According to r²SCAN+rVV10, NaZnBi(201) (Pnma) has a work function of 3.38 eV.
At the r²SCAN+rVV10 level, BiMoO3 (R3c) shows a largest atomic moment of 1.47 μB, a magnetisation of 0.00 T and a lead of parallel spins over the best other order of -64 meV per magnetic atom.